Formula, Space group, System, Theory, Mean radial shift ⟨Δr⟩ of the defect's first neighbours (negative if inward) [Å], Largest atomic shift in the host crystal [Å]
Cd3SeTe2, P2, "V(Te)× center (site 3 of 3), 24-atom cell", hybrid DFT (HSE06), -0.115, 0.871